First-principles data

pair of neutral Be and Mg atoms in vacuum, lowest electronic state found, spin-unrestricted; scalar-relativistic r2SCAN; number of spin-up minus spin-down electrons with the atoms 0.7 Å apart: 2; number of spin-up minus spin-down electrons with the atoms 0.8 Å apart: 2; number of spin-up minus spin-down electrons with the atoms 0.9 Å apart: 2; number of spin-up minus spin-down electrons with the atoms 1 Å apart: 2; number of spin-up minus spin-down electrons with the atoms 1.1 Å apart: 2; number of spin-up minus spin-down electrons with the atoms 1.2 Å apart: 2